Simulation summary

| compound | symmetry | case | functional | remark | result |
|---|---|---|---|---|---|
| amorphous InGaZnO4 with OH (rearranged, 5.2 HF adsorbed per nm²) | - | cell area 1.16 nm² | r²SCAN+rVV10 | a rebuilt layer, which a real surface needn't reach; from a provisional projection; one patch of a glass that a learned potential made | pre-modification mean ICOHP of the back bonds to O that survive, at surface Ga that becomes bonded to 1 added F -6.33 eV; mean ICOHP of the intact Ga–O back bonds after modification, for surface Ga bonded to 1 added F -5.97 eV |
| ordered Hf0.5Zr0.5O2 | Pc, no. 7 | manganese substitutional on hafnium (Mn_{Hf}), M_tot = 3 μ_B at q = 0, M_tot = 4 μ_B at q = -1 | DFT (r2SCAN) | such barriers missed their lab check, and real ones can be far lower | activation barrier for capture of an electron at charge 0, Marcus model 0.46 eV |
| acetylacetone (enol) adsorbed on dried amorphous SiO2, with strained, exposed Si and 1.4 free OH per nm² | - | intact molecule, surface coverage 0.69 nm^-2 | r²SCAN+rVV10 | one small patch, and a learned potential made the glass; the surface is metastable, as it has a lower form; at best metastable, as a reacted form is lower in r2SCAN+rVV10 | shortest interfacial O-Si bond, adsorbate O to substrate Si 1.72 Å; r_min(H···O), hydrogen bond O–H···O with adsorbate as H donor 1.47 Å; largest-magnitude change in C-O bond length on adsorption (signed) 0.045 Å; largest change in carbon-carbon bond length on adsorption -0.034 Å |
| a free-standing (001) film of 4 cation layers cut from non-polar orthorhombic (Pbcn) HfO2 | - | indexed on a 4.9 × 5.7 × 5.2 Å cell, bare | r²SCAN+rVV10 | not checked against measurements | ⟨q_Bader⟩ of cations in cation layer 1 (surface layer = 1, average of both faces) 2.59 e; ⟨q_Bader⟩ of cations in cation layer 2 (surface layer = 1, average of both faces) 2.66 e |
| RuAl(110) (clean surface) | - | N atom (bonded to 2 C and Hf) of intact adsorbed HfCp(NMe2)3, at a coverage of 1.00/nm² | RPBE ΔSCF on r²SCAN+rVV10 geometries | its lab check passed, but had no case like this; partly dissociated, with a bond stretched by over 18%; at best metastable, as a reacted form is lower; the hole is probably overscreened in this small cell; a charge-transfer final state, so the main line may lie higher | Fermi-referenced N 1s XPS binding energy calibrated to a single measured peak 397.89 eV |
| the reaction Al(CH2CHCH2)(N(CH3)2)* → Al(CH2CHCH2)* + N(CH3)2* on Al/Rh-terminated RhAl(110) | - | - | harmonic transition-state theory on RPBE//rev-vdW-DF2 | - | 200 °C forward rate constant, log10(k/s⁻¹) 4.8; 300 °C forward rate constant, log10(k/s⁻¹) 6.3; 400 °C forward rate constant, log10(k/s⁻¹) 7.4; log10 of the reverse rate coefficient in s⁻¹ per surface site at 300 °C, for unit coverages of the reacting species 10.3 |
| GaP | - | vacancy–vacancy defect pair (V_{Ga}–V_{P}), charge -1, spin 1/2, about Cs symmetry, nucleus: P with 4 Ga at 2.36 to 2.37 Å, 5.84 Å from the atom with the most spin, mean of 2 alike | hybrid DFT (HSE06) | this charge is never the stable one; the isotropic part lacks core polarization | A_iso(³¹P) 23.5 MHz; ³¹P anisotropic hyperfine coupling constant b (A∥ = a + 2b) 2.60 MHz |
| amorphous In-Ga-Zn oxide (In:Ga:Zn = 1:2:1) | - | In atom (bonded to 5 O; 3.77 Å from the defect) at interstitial H (charge +1; as a hydroxyl; nearest metals Ga at 2.4 Å, Zn at 2.7 Å, In at 2.7 Å, Ga at 2.8 Å and In at 3.0 Å) | LAK on r²SCAN geometries | such values missed their lab check, which had only other elements; a learned potential made the glass; the sign means little, as η is near 1 | ¹¹⁵In quadrupolar coupling constant C_Q -181 MHz |
| heavily Si-doped In2O3 (Ia-3) with 3.12% substitution on the In sublattice (9.5×10²⁰ cm⁻³) | - | ordered array of neutral impurities, 6 nearest-neighbor O, pure host's r2SCAN lattice, local symmetry -3, spin-orbit coupling neglected | DFT (r2SCAN) | not checked against measurements; another form is close in energy, and other methods may prefer it | Ev(doped) − Ev(undoped) for the lowest sublevel of the split edge -0.280 eV; spectral weight w of the lowest-lying state split from the VB edge 8 %; dopant-induced energy shift of the second-lowest-lying state split from the valence-band edge 0.031 eV; spectral weight of the second-lowest sublevel of the split valence band edge 81 % |
| gaseous SnFCl3 | - | name: trichlorofluorotin | ωB97M-V//ωB97X-D3(BJ) | - | Cl 3p component of the MO hosting the attached electron after geometry relaxation of the anion 47 %; Sn 5s component of the MO hosting the attached electron after geometry relaxation of the anion 37 %; Sn 5p component of the MO hosting the attached electron after geometry relaxation of the anion 9 %; r_rms of the extra electron's orbital in the relaxed anion 2.3 Å |
| the reaction cyclo[CH2CH2CH2CH2CH2CH]* → cyclo[CH2CH2CH2CH2CHCH]* + H* on N/Ti-terminated TiN(100) | - | - | RPBE//rev-vdW-DF2 | - | Ea from the adsorbed reactant 1.25 eV |
| adsorbed CH2OH on Mo(110) (cyclopentadienyl precoverage 2.3 nm⁻²) | - | A = 1.75 nm² | rev-vdW-DF2 | - | nearest-neighbour C_ads–Mo_surf distance 2.24 Å; nearest-neighbour H_ads–Mo_surf distance 2.15 Å; nearest-neighbour O_ads–Mo_surf distance 2.30 Å; longest C–H bond in the adsorbed species 1.14 Å; C–O bond distance in the adsorbate 1.50 Å; O–H bond distance in the adsorbate 0.98 Å |
| bare W(110) surface | - | O atom (in CO; bonded to C) of reacted Mo(CO)6 (split into C5MoO5 (on W) and CO (on W)), at a coverage of 0.88/nm² | RPBE ΔSCF on r²SCAN+rVV10 geometries | not checked against measurements; other products may be lower | core-level shift (CLS) of O 1s, after addition of the surface's pre-adsorption work function, with respect to O bound to C in the free hexacarbonylmolybdenum(0) molecule -3.93 eV |
| gaseous MnI(CO)5 | - | name: pentacarbonyliodomanganese | ωB97M-V//ωB97X-D3(BJ) | - | Mn 3d component of the MO hosting the attached electron after geometry relaxation of the anion 35 %; I 5p component of the MO hosting the attached electron after geometry relaxation of the anion 24 %; C 2p component of the MO hosting the attached electron after geometry relaxation of the anion 20 %; O 2p component of the MO hosting the attached electron after geometry relaxation of the anion 10 %; C 2s component of the MO hosting the attached electron after geometry relaxation of the anion 6 %; fraction of the excess-electron orbital not spanned by the occupied free-atom shells at the anion equilibrium geometry 5 % |
| the aqueous cleavage of the Si-C bond of Si(OH)3-C(SiH3)3 (a cluster model of SiC or SiCO) by HF | - | 3 further explicit waters, etchant at 1 mol/L, associative path | r²SCAN-D4/SMD//B3LYP-D4 | this method missed its lab check; rough, as its top isn't a saddle | effective activation Gibbs energy at 25 °C (maximum rise above the lowest preceding minimum, reactants included) 91.5 kJ/mol; log₁₀(k_TST/s⁻¹) per bond (25 °C, [etchant] = 1 M) -3.2 |
| polar orthorhombic (Pca21) ZrO2 with uncompensated vacancies on 1.56% of the O sites | - | (001) film at +2% biaxial strain, Zr32O63 cell, single domain, axis 1 the long one and 3 along the polarization as counted from fluorite | DFT (r2SCAN) | not checked against measurements | e33 -2.30 C/m2; e31 -3.22 C/m2; e32 -2.22 C/m2; e15 -0.58 C/m2; e24 0.56 C/m2 |